crystal	space group	theory	remark	ΔE_mix vs. Fm3̄m CeS₂ and Fm3̄m SnS₂ [meV atom⁻¹]
Ce₃SnS₈	Pm3̄m, cubic	r²SCAN	doubtful: the cell and its end members may not have kept one structure	20.71
CeSnS₄	P4/mmm, tetragonal	RPA@r2SCAN	doubtful: the cell and its end members may not have kept one structure	44.92